DFT results

When the band of the symmetric Ge-H stretch of GeH3 bonded to Si (one mode per cell) at the reacting site after the step Ge2H6(g) → GeH3* + GeH3* (at the two atoms of one dimer (bare Si and bare Ge)) on otherwise H-terminated Si(001)-2×1 (2.4 nm² surface cell) is calculated with r²SCAN+rVV10 (remark: the product may have lower forms), the mean length of the stretching bonds is 1.531 Å and the Cartesian force constant between the bond's two atoms (along the bond) is 15.6 eV/Å².

We ran rev-vdW-DF2 on the band of the O-C stretch of CH3 bonded to O (2 modes per cell) at the reacting site after the step N-H* + Si(nPr)(OMe)3 → N-Si(nPr)(OMe)2* + MeOH on β-Si3N4(0001) with NH2 and NH coverages of 6.0 and 6.0 nm⁻² (1.5 nm² surface cell) (remark: the product may have lower forms) and found that its mean length of the stretching bonds is 1.428 Å.

When the band of the B-O stretch of O bonded to B and Si (one mode per cell) at the reacting site after the step O-SiMe3* + BCl3 → O-BCl2* + SiMe3Cl (earlier: SiMe3(NMe2) binds at O-H and loses NMe2 as HNMe2) on hydroxylated α-cristobalite SiO2(101) (single silanols, 4.9 OH/nm²) (1.6 nm² surface cell) is calculated with r²SCAN+rVV10 (remark: the product may have lower forms), the mean length of the stretching bonds is 1.319 Å and the Cartesian force constant between the bond's two atoms (along the bond) is 37.9 eV/Å².

When the band of the Hf-Cl stretch of Cl bonded to Hf (one mode per cell) at the reacting site after the step O-H* + O-HfCl3* → (O)2HfCl2* + HCl (earlier: HfCl4 binds at O-H and loses Cl as HCl) on amorphous InGaZnO4 with 6.9 OH/nm² (1.2 nm² surface cell) is calculated with r²SCAN+rVV10 (remark: one small patch, and a learned potential made the glass; the product may have lower forms), the mean length of the stretching bonds is 2.371 Å and the Cartesian force constant between the bond's two atoms (along the bond) is 12.6 eV/Å².

We ran rev-vdW-DF2 on the band of the O-H stretch of OH bonded to Hf (one mode per cell) at the reacting site before the step O-H* + HfCl4 → O-HfCl3* + HCl on amorphous HfO2 with 6.7 OH/nm² (1.2 nm² surface cell) (remark: one small patch, and a learned potential made the glass) and found that its mean length of the stretching bonds is 0.969 Å.

We ran GGA-PBEsol on the band of the symmetric Mo-F stretch of F bonded to three Mo (one mode per cell) at the reacting site before the step F* + SiMe3* → SiMe3F (earlier: SiMe3F dissociates at its bond to F) on pristine Mo(110) slab (1.1 nm² surface cell) and found that its mean length of the stretching bonds is 2.175 Å.

When the band of the C-C stretch of CH3 bonded to C (mixed with the rock of CH3 bonded to C; one mode per cell) at the reacting site after the step O-H* + Ru(EtCp)2 → O-Ru(EtCp)* + EtCpH on hydroxylated α-Al2O3(0001) (15.3 bridging OH/nm²) (1.4 nm² surface cell) is calculated with rev-vdW-DF2 (remark: the product may have lower forms), the mean length of the stretching bonds is 1.529 Å.